Calculated properties

compound; space group; case; method; remark; result
defect-free fcc Cu; -; pulled normal to (551) at 0 K with the lateral lattice held and no shear, in its smallest cell, which allows no slip; PBEsol; not checked against measurements; ideal tensile strength (the highest normal stress) 23.0 GPa
GaSb; #216; under a constant hydrostatic tension of 2 GPa, in tension along [111], other stresses relaxed, stress and strain counted from the hydrostatic state; RPBE; not checked against measurements; "ideal tensile strength (first peak of the true stress) 4.88 GPa; engineering tensile strain at the peak stress 11.9 %"
AlN; P63mc; ordered alloy with Te on 1 of 8 N sites, wurtzite structure, neutral Al8N7Te cell of symmetry P3m1, in tension along [0001], other stresses relaxed; r²SCAN; "not checked against measurements; the structure may change to another form before the highest stress; earlier instabilities weren't tested; the guest probably rearranges at a first, lower peak"; ideal tensile strength (a later, higher peak of the true stress) 24.7 GPa